Simulation summary

We ran r2SCAN on tetragonal Co₂WGa (P4/mmm, #123) and found that its spectral position of the reflectivity minimum is 540 nm and its reflectance at the local minimum of the reflection spectrum is 48 %.
When orthorhombic La₂Pd₂Cu (Immm, #71) is calculated with r2SCAN, the spectral position of the reflectivity minimum is 510 nm and the reflectance at the local minimum of the reflection spectrum is 43 %.
We ran r2SCAN on rhombohedral Eu₂BN₂Cl (R3̄m, #166) and found that its spectral position of the reflectivity minimum is 410 nm and its reflectance at the local minimum of the reflection spectrum is 9 %.
When hexagonal Ga₃Bi (P6₃/mmc, #194) is calculated with r2SCAN, the spectral position of the reflectivity minimum is 490 nm and the reflectance at the local minimum of the reflection spectrum is 76 %.
We ran r2SCAN on trigonal Sr₂CaAg₃ (P3̄m1, #164) and found that its spectral position of the reflectivity minimum is 650 nm and its reflectance at the local minimum of the reflection spectrum is 39 %.
When Sr2NiGe (R3m) is calculated with r2SCAN+rVV10, the spectral position of the reflectivity minimum is 560 nm and the reflectance at the local minimum of the reflection spectrum is 36 %.
We ran r2SCAN on orthorhombic CaPdAg₂ (Cmcm, #63) and found that its spectral position of the reflectivity minimum is 460 nm and its reflectance at the local minimum of the reflection spectrum is 44 %.
We ran r2SCAN on Mg4InGa5 (P4/mmm) and found that its spectral position of the reflectivity minimum is 580 nm and its reflectance at the local minimum of the reflection spectrum is 80 %.